First-principles data

formula	case	functional	remark	oxygen-17 quadrupolar coupling C_Q [MHz]
amorphous InGaZnO4 generated with a cooling rate of 3 K/ps	O atom (bonded to 1 In, 1 Ga and 1 Zn at 1.87 to 2.10 Å), defect-free quenched configuration #8	r²SCAN with semicore states	such values missed their lab check; a learned potential made the glass	-4.64